## fivefold site of GaF3(01-12), reaction Ga* + 3 F* + 2 CH3OH(g) → Ga vacancy + GaF(OCH3)2(g) + 2 HF(g) at a top Ga atom (originally bonded to 5 F), 2.01 nm² cell
rev-vdW-DF2//r2SCAN+rVV10 results
remark: r2SCAN+rVV10 missed its lab check on which materials etch
overall reaction energy per atom removed: 4.15 eV

## SiF4 adsorbed on an amorphous Al2O3 surface carrying 7.2 F per nm², coverage 0.90 per nm², reacted: split into SiF3 (on Al, F and O) and F (on Al), 1 Si-F bond opened
HSE06-D3//r2SCAN+rVV10 results
remark: not checked against measurements; one small patch, and a learned potential made the glass; the surface is metastable, as it has a lower form; other products may be lower
reactive adsorption energy from the gas (negative if exothermic): -1.41 eV

## one Nb atom on free-standing monolayer h-BN with a single N vacancy
HSE06+rVV10 on r2SCAN+rVV10 geometries results
remark: the same calculation in r2SCAN+rVV10 missed its lab check; a lower state that displaces an atom of the sheet isn't counted
binding energy (at its deepest site, against the free atom, positive if bound): 4.00 eV
energy relative to an adatom on the pristine sheet (at its deepest site): -3.08 eV

## a-InGaO (In:Ga = 1:1), O atom (bonded to 1 In and 2 Ga; to 3 Ga without the defect; 3.95 Å from the defect) at interstitial H (charge -1; as H on metal; nearest metals Ga at 1.8 Å, In at 2.0 Å, In at 2.7 Å, In at 3.1 Å and In at 3.4 Å)
DFT (r2SCAN) results
remark: not checked against measurements; a learned potential made the glass; usually not the lowest form at this charge; includes a lasting rearrangement of the glass; without the cell's charged background, about 0.2 eV higher per unit of positive charge; with the core hole its sign may differ
initial-state O 1s binding-energy shift (relative to its element's mean in the defect-free film): -0.30 eV
initial-state O 1s binding-energy shift (relative to the same atom without the defect): -0.24 eV

## Ru (space group P63/mmc, No. 194), As_{Ru}
DFT (r2SCAN) results
relaxation volume (216-site supercell): 1.4 Å³
distance from the defect atom to the nearest Ru atom: 2.67 Å
Bader charge of the As defect atom: -0.16 e

## elementary step WO2F* + * → WOF* + O* on tetragonal WSi2(112) with Si termination
harmonic transition-state theory on r2SCAN+rVV10//rev-vdW-DF2 results
remark: the same calculation in rev-vdW-DF2 missed its lab check on barriers; the surface itself rearranges; the saddle has no imaginary mode on a rigid slab; the barrier may be too low, as DFT didn't follow the whole path
log10 of the backward rate constant in s⁻¹ (300 °C, per site at unit coverages): 1.6

## hydroxylated anatase TiO2(001) bearing 4.7 terminal OH groups per nm², etch step HCl(g) → Cl (on 1 Ti) + H (on 1 O) (HCl splitting its H-Cl bond, starting over Ti and O), 1.28 nm² cell
rev-vdW-DF2//r2SCAN+rVV10 results
remark: not checked against measurements
activation barrier (from the adsorbed state): 0.23 eV
transition-state energy (relative to the separated reactants): 0.00 eV
reverse barrier: 0.30 eV
overall barrier (largest rise from any state to a later one): 0.23 eV

## diffusion of C along the fcc Ag Σ5 (310)[001] symmetric tilt GB
DFT (PBEsol) results
remark: the same calculation in r2SCAN missed its lab check
migration barrier of the interstitial C (along [001]): 0.50 eV
migration barrier of the interstitial C (along [1-30]): 0.82 eV

## 4H-SiC (space group P63mc), interstitial Cu, 4H polytype, charge +1, no free-carrier scattering, 1e20 defects/cm³
PBEsol (partly with r2SCAN force constants) + T-matrix and Boltzmann transport results
remark: the same calculation in r2SCAN missed its lab check on dopants that give free carriers; the defect's scattering is probably a little low; from a small supercell, whose images affect the defect strongly
mean phonon-defect scattering rate from the force-constant change alone (2 THz): 0.081 ns⁻¹
mean phonon-defect scattering rate from the force-constant change alone (3 THz): 0.45 ns⁻¹
mean phonon-defect scattering rate from the force-constant change alone (4 THz): 1.7 ns⁻¹
mean phonon-defect scattering rate from the force-constant change alone (6 THz): 13 ns⁻¹
mean phonon-defect scattering rate from the force-constant change alone (8 THz): 63 ns⁻¹
mean phonon-defect scattering rate from the force-constant change alone (12 THz): 93 ns⁻¹

## isolated neutral O–As atom pair, lowest electronic state found, classical scattering by the repulsive part of the potential, O striking As at rest, by laboratory energy
scalar-relativistic r2SCAN results
remark: not checked against measurements
nuclear stopping cross section (at 121 eV): 86.7 eV Å²
nuclear stopping cross section (at 364 eV): 154 eV Å²
nuclear stopping cross section (at 1214 eV): 239 eV Å²
nuclear stopping cross section (at 3641 eV): 321 eV Å²

## electron-induced dipolar dissociation of gaseous RhH(PF3)2 into H⁻ and Rh(PF3)2⁺
PBE0-D3(BJ)//ωB97X-D3(BJ) results
remark: not checked against measurements
thermochemical threshold energy at 0 K: 9.61 eV

## low quartz (SiO2), Hf_{i} diffusion, path: the lowest for long-range travel along one line, charge +4
DFT (PBEsol) results
remark: depends on the cell's size; a rival form or path lies close; not checked against measurements
lowest principal value of the saddle's elastic dipole less the ground state's orientation average (positive if it expands the crystal): -8.5 eV
middle principal value of the saddle's elastic dipole less the ground state's orientation average (positive if it expands the crystal): 3.6 eV
highest principal value of the saddle's elastic dipole less the ground state's orientation average (positive if it expands the crystal): 7.5 eV

## a single C adatom on bare θ-TaN(0001), ending in Ta
transition-state theory on r2SCAN+rVV10 with rev-vdW-DF2's prefactor results
remark: this method missed its lab check on barriers; the slab's magnetism may be an artefact
rate per path of hopping in the easiest direction (25 °C): 87000 s⁻¹
rate per path of hopping in the easiest direction (100 °C): 3.5e+06 s⁻¹
rate per path of hopping in the easiest direction (250 °C): 2.4e+08 s⁻¹
rate per path of hopping in the easiest direction (400 °C): 2.5e+09 s⁻¹

## the aqueous cleavage of the B-O bond of B(OH)F-OSi(OH)3 (a cluster model of borosilicate glass) by water (helped by H3PO4), 3 further explicit waters, etchant at 1 mol/L, associative path
ωB97M-V/SMD//B3LYP-D4 results
remark: this method missed its lab check
Gibbs energy barrier at 25 °C (largest rise from the reactants or any minimum reached first, even off the path): 58.3 kJ/mol
log10 of the Eyring rate per bond in s⁻¹ (25 °C, 1 mol/L of etchant): 2.6
log10 of the second-order Eyring rate constant per bond in L mol⁻¹ s⁻¹ (25 °C, dilute limit): 4.3

## amorphous Si3N4 with 4.3×10¹⁴ cm⁻² NH2 and 4.3×10¹⁴ cm⁻² NH, bis(cyclopentadienyl)dimethylhafnium adsorbed on a full inhibitor layer of acetic acid (bound by AcOH + NH2* → C2H3O2* + NH3; 4.3 per nm²), less one molecule per cell,, 1.16 nm² cell
r2SCAN+rVV10 results
remark: one patch of a glass that a learned potential made; the slab has a lower form
shortest distance from the molecule's H to an inhibitor's O: 2.41 Å
height of the precursor's Hf above the undisturbed layer's top heavy atom: 1.7 Å
net Bader charge of the adsorbed molecule: 0.02 e

## gas-phase dissociative ionization e⁻ + InMe2(tBu) → InMe(tBu) + CH3⁺ + 2 e⁻
B2GP-PLYP-D3(BJ)//ωB97X-D3(BJ) results
remark: not checked against measurements
thermochemical threshold energy at 0 K: 12.33 eV

## bare W(110) surface, reaction [C4H10O3P]H* + Hf(NEtMe)4 → [C4H10O3P]Hf(NEtMe)3* + HNEtMe (Hf(NEtMe)4 = tetrakis(ethylmethylamido)hafnium) at a full inhibitor layer of butylphosphonic acid (bound by BuPO3H2 → PC4H10O3* + ½ H2; 5.4 per nm²), less one molecule per cell,, 1.48 nm² cell
r2SCAN+rVV10 results
remark: not checked against measurements; a chelated product may be lower; a product has no bond to the surface, and might desorb; the reference layer relaxed to a lower form; the separated products may be too high
reaction energy (from the separated reactants to the separated products): 0.09 eV

## SiI3CH2CHCH2 adsorbed on Si-terminated IrSi(011) (axes b < a < c)
RPBE//rev-vdW-DF2 results
remark: the same calculation in rev-vdW-DF2 missed its lab check
adsorption energy (negative if bound): 0.17 eV
formation energy (against CH4(g), SiH4(g), HI(g) and H2(g)): 1.65 eV

## amorphous In-Ga-Zn oxide (In:Ga:Zn = 10:1:1), O atom (neighbours In at 2.08 Å (which has 5 O), In at 2.14 Å (6 O), In at 2.25 Å (6 O)), defect-free, quenched sample 4, 1 eV broadening, energy scale calibrated to ZnO's measured peak
r2SCAN with a full core hole results
remark: not checked against measurements; a learned potential made the glass
peak cross-section of the O K-edge absorption (1st of 2 peaks): 0.93 Mb
peak cross-section of the O K-edge absorption (2nd of 2 peaks): 0.79 Mb

## CH3NCH2* → CH2NCH2* + H* on Hf/N-terminated HfN(100)
optB88-vdW//rev-vdW-DF2 results
remark: not checked against measurements; the program warned about an electronic state
reaction energy (each species adsorbed separately): 0.27 eV

## aqueous conversion of [RuF(OH)2(H2O)3]⁺ (octahedral, triplet) to [RuF(OH)2(H2O)3]⁺ (octahedral, singlet)
ωB97M-V/SMD//B3LYP-D4 with 12 explicit outer waters and a learned potential's vibrations results
remark: not checked against measurements; unsure by about 10 kJ/mol
standard Gibbs energy change at 25 °C: 23.0 kJ/mol

## gaseous Hf(NCO), name: (isocyanato)hafnium
ωB97M-V//ωB97X-D3(BJ) results
remark: not checked against measurements
vertical electron affinity: 0.33 eV
adiabatic electron affinity: 0.42 eV
anion vertical detachment energy: 0.60 eV

## amorphous oxide with a metal composition of In:Ga:Zn = 1:3:2, Zn atom (bonded to 6 O; to 4 O without the defect; 3.99 Å from the defect) at an O vacancy (charge +2; the missing O was bonded to 3 Ga; nearest metals Ga at 1.7 Å, Ga at 1.9 Å, Zn at 3.1 Å, Zn at 3.3 Å and Ga at 3.4 Å)
HSE06 on r2SCAN geometries results
remark: such values missed their lab check; a learned potential made the glass; includes a lasting rearrangement of the glass
quadrupole coupling C_Q of ⁶⁷Zn: 17.2 MHz

## diamond-cubic Ge (space group Fd-3m), P on Ge's site, charge +1, no free-carrier scattering, 1e20 defects/cm³
HSE06 (partly with r2SCAN force constants) + T-matrix and Boltzmann transport results
remark: the same calculation in r2SCAN missed its lab check on dopants that give free carriers
mean phonon-defect scattering rate from the mass change alone (0.5 THz): 0.0034 ns⁻¹
mean phonon-defect scattering rate from the mass change alone (1 THz): 0.057 ns⁻¹
mean phonon-defect scattering rate from the mass change alone (1.5 THz): 0.34 ns⁻¹
mean phonon-defect scattering rate from the mass change alone (2 THz): 2.1 ns⁻¹
mean phonon-defect scattering rate from the mass change alone (3 THz): 14 ns⁻¹
mean phonon-defect scattering rate from the mass change alone (4 THz): 18 ns⁻¹

## tBuCOOH adsorbed on hydroxylated monoclinic HfO2(-111), with 2.3 terminal OH and 2.3 bridging OH per nm², coverage 0.76 per nm², intact
r2SCAN+rVV10 results
remark: not checked against measurements; at best metastable, as a reacted form is lower in r2SCAN+rVV10
adsorption energy (negative if bound): -1.75 eV

## pseudomorphic aluminum on iridium (110)
RPBE results
remark: the same calculation in r2SCAN+rVV10 missed its lab check on wetting
energy per atom to add monolayer 1 from the unstrained bulk metal (negative if it wets): -1.97 eV
energy per atom to add monolayer 2 from the unstrained bulk metal: -0.16 eV
energy per atom to add monolayer 3 from the unstrained bulk metal: -0.22 eV
change in surface energy from the first monolayer, against the bulk metal: -2.95 J/m²
binding energy per atom of the first monolayer against free atoms (positive if bound): 5.13 eV
energy per atom to bury the first monolayer under the substrate's top layer: 0.42 eV

## F interstitial in a TaN(001)/amorphous Al2O3/TaN(001) stack containing 4.8 additional O per nm², 2.0 Å from the electrode's outer plane at interface 1, 8.0×10¹³ per cm²
DFT (PBEsol) results
remark: one site in one model; not checked against measurements
formation energy at the electrode's Fermi level (against F2 molecules): -2.85 eV

## Sn-substituted GaN (P63mc, Ga-site dopant fraction 2.08%, dopant density 9.2×10²⁰ cm⁻³), periodic array of neutral dopants, at the undoped r2SCAN lattice, no spin-orbit coupling
LAK on r2SCAN geometries results
remark: not checked against measurements
Fermi level above the conduction band edge (undoped host with as many electrons in jellium): 1.137 eV

## Ga2O3 with an amorphous structure, Ga atom (bonded to 6 O at 1.90 to 2.09 Å) (the higher in coupling of 2 such), defect-free, quenched sample 1
r2SCAN with semicore states results
remark: such values missed their lab check; a learned potential made the glass
quadrupole coupling C_Q of ⁷¹Ga: 8.8 MHz

## InGaZnO4 (space group P2/m, No. 10), Se_{O}, with its cations ordered, on the O site with 1 Ga + 3 In neighbours at a mean 2.15 Å, net spin 1 μB at charge +1 and 0 μB at charge 0, in a metastable form at charge +1
DD-r2SCAN + one-dimensional multiphonon theory with HSE06 coupling results
remark: one charge is never the lowest (negative U); from an extrapolated curve; other routes probably dominate; such values missed their lab check badly, and real capture can be far faster
direct multiphonon capture cross-section at 300 K (hole capture at charge 0): 1e-17 cm²

## gaseous AlMe2(CH2tBu), name: dimethyl(neopentyl)aluminium
r2SCAN-D4//ωB97X-D3(BJ) results
remark: this method's mean absolute error is over its lab check's limit
vertical ionization energy: 8.65 eV

## a Si dangling bond (backed by three C) near the interface of Al2O3 on 4H-SiC(0001), 0.8 Å into the 4H-SiC from interface 1, the Si face, (0001), of 4H-SiC against Al2O3, total charge +1, reaction: Si-H → bare Si + H in a nearby bond
DFT (r2SCAN) results
remark: one path at one site in one model; the end is hardly a minimum; the same calculation in HSE06 missed its lab check
energy of the final state relative to the neutral passivated site alone and a hole at the valence edge of 4H-SiC: 2.66 eV